Simulation summary

* Al4CuNiW2 in P4/mmm, tetragonal, neutral Cu vacancy defect, 32-atom cell, from the pure elements: SevenNet-0 (machine-learned potential) formation energy 0.64 eV
* delafossite CuInO2, neutral In-on-Cu antisite, under -2% of biaxial strain in the (0001) plane, 28-atom cell, from the pure elements: PBE+D4 (remark: doubtful: it includes the strain energy of another functional's geometry) formation energy -0.25 eV